r2SCAN+U run on CoIn2O4 (space group Fd-3m) (remark: without LO-TO splitting) finished: top zone-centre optical mode = 598 1/cm
r²SCAN run on tetragonal FNZn2 (space group I-42d) (remark: without LO-TO splitting) finished: top zone-centre optical mode = 721 1/cm
r²SCAN run on Ca3Ag(CO3)4 (space group C2) (remark: has imaginary modes; without LO-TO splitting) finished: top zone-centre optical mode = 1488 1/cm
r2SCAN+rVV10 run on monoclinic AsBa2BiZn (space group P2_1/m) (remark: without LO-TO splitting) finished: top zone-centre optical mode = 256 1/cm
r²SCAN run on LiTaO2 (space group P63/mmc) (remark: without LO-TO splitting) finished: top zone-centre optical mode = 694 1/cm
r²SCAN run on Cu2MnTiS4 (space group I-42m) (remark: without LO-TO splitting) finished: top zone-centre optical mode = 405 1/cm
r2SCAN+U run on monoclinic CrF8H2Na2 (space group C2/m) (remark: without LO-TO splitting) finished: top zone-centre optical mode = 3200 1/cm
PBEsol+U run on rhombohedral Gd6O12W (space group R-3) (remark: without LO-TO splitting) finished: top zone-centre optical mode = 773 1/cm